B1 lead telluride, substitutional rhenium on the lead site (Re_Pb), 12.5% Re doping by optB86b-vdW (remark: doubtful: the moment doesn't fit the electron count, so bands are partly filled on this k-mesh) -> net spin magnetisation per cell 0.821 μB, largest on-site spin moment 0.594 μB
Cu2GeTe3 (copper germanium telluride) [Imm2], (010)-oriented surface, film 12.6 angstroms in thickness by GGA-PBEsol -> near-Fermi-level density of states (DOS, window half-width ≈ 0.2 eV) 0.182 states/eV per atom
YZn6Zr5 [Immm] by PET-MAD-S 1.6 (machine-learned potential) -> volume 19.0 Å^3/atom
GaIr2NiZn2Zr3 [Cm], substitutional hafnium on the zirconium site (Hf_Zr) (site 1 of 2), 1 in every 9 substituted by r²SCAN -> substitution energy 0.04 eV
Ti3MoC4 [R-3m], (11-20) surface, 4.6 Å film by GGA-PBEsol -> near-Fermi-level density of states (DOS, window half-width ≈ 0.2 eV) 0.515 states/eV per atom
AsIn4P3(11-20) [R3m], film 8.4 angstroms in thickness by r²SCAN -> surface energy 0.66 J m⁻²
Nb2Si6Ta(001) [C222], film 19.7 angstroms in thickness by GGA-PBEsol -> calculated electronic band gap 0.00 eV
Hf2Si (dihafnium silicide) [P-62m], (10-10)-oriented surface, film 18.8 angstroms in thickness by r²SCAN -> E_vac − E_F 3.88 eV
BaHfP2 [C2/m] by HSE -> calculated electronic band gap 0.00 eV
CdS2SeZn2 [Cmc21] by GGA-PBEsol -> median ħω of optical transitions 5.526 eV
C3Hf2Nb [P-3m1] by GGA-PBEsol -> enthalpy of formation -0.90 eV atom⁻¹
CuLaPdY [F-43m] by r2SCAN+rVV10 -> near-Fermi-level density of states (DOS, window half-width ≈ 0.4 eV) 0.688 states/eV per atom
V2GaC [R-3m], (11-20) surface, 7.3 Å film by GGA-PBEsol -> surface energy 2.82 J m⁻²
PSnSr4(101) [P4/mmm], film 13.1 angstroms in thickness by HSE (remark: doubtful: it includes the strain energy of another functional's geometry) -> surface energy 0.41 J m⁻²
BaFeP(100) [P4/nmm], film 17.1 angstroms in thickness by r²SCAN -> average nearest-neighbor distance 2.496 angstrom, distance between the top and bottom atomic planes of the slab 16.14 angstrom, minimum interatomic distance 2.139 angstrom
CrO8SbSc2 [Cmmm], neutral scandium vacancy (V_Sc), 24-site supercell by r²SCAN (remark: doubtful) -> largest on-site spin moment 0.127 μB
Al6Ge2Pd [P31m] by HSE03 -> near-Fermi-level density of states (DOS, window half-width ≈ 0.4 eV) 0.288 states/eV per atom
Sr3Pd2Sn3 [C2/m], (010) surface, 4.7 Å film by GGA-PBEsol (remark: doubtful) -> near-Fermi-level density of states (DOS, window half-width ≈ 0.2 eV) 0.468 states/eV per atom
Lu2Pt [Pnma] by HSE -> near-Fermi-level density of states (DOS, window half-width ≈ 0.4 eV) 0.692 states/eV per atom
CoHfSi [Pnma] by SevenNet-0 (machine-learned potential) -> volume 14.5 Å^3/atom
Mg3O11Ta6 [P-3m1] by DD-r2SCANH -> calculated max. energy gap near E_F 1.721 eV, calculated energy gap between occupied and unoccupied states 1.721 eV
MgPd4Sn2Y(11-20) [R-3m], film 9.2 angstroms in thickness by GGA-PBEsol -> surface energy 1.08 J m⁻²
Hf2Si2Ta(100) [P4/mbm], film 6.8 angstroms in thickness by GGA-PBEsol -> E_vac − E_F 4.00 eV
CoGeTe [Pbca], neutral germanium vacancy (V_Ge), 24-site supercell by r2SCAN+rVV10 -> net spin magnetisation per cell 2 μB, largest on-site spin moment 1.071 μB
Ag3MnP2O8 [P-1], neutral P vacancy, 42-atom cell by HSE (remark: doubtful) -> calculated max. energy gap near E_F 1.403 eV, calculated energy gap between occupied and unoccupied states 1.403 eV, net spin magnetisation per cell 7 μB, largest on-site spin moment 3.357 μB
Sc3NiAl5 [P31m], neutral Sc-on-Al antisite (6-fold site), 27-atom cell by OFR2 -> near-Fermi-level density of states (DOS, window half-width ≈ 0.4 eV) 0.455 states/eV per atom
HfSTe [P-3m1], Bi substituting for Te, 1 in 8 by r²SCAN -> near-Fermi-level density of states (DOS, window half-width ≈ 0.4 eV) 0.287 states/eV per atom
GaNiTa [P-62m] by BEEF-vdW -> near-Fermi-level density of states (DOS, window half-width ≈ 0.2 eV) 0.472 states/eV per atom
Nb2CoAl3, (10-10) film, about 13 Å thick (on the ordered crystal's own axes) by r²SCAN -> E_vac − E_F 3.96 eV
Cu3Ga2Y [P63/mmc] by r²SCAN -> near-Fermi-level density of states (DOS, window half-width ≈ 0.4 eV) 0.401 states/eV per atom
BiPbPd5 [P4/mmm] by GGA-PBEsol -> volume 18.1 Å^3/atom
LaZnAsN [P63mc], (11-20) surface, 10.0 Å film by r2SCAN+SOC -> near-Fermi-level density of states (DOS, window half-width ≈ 0.2 eV) 0.747 states/eV per atom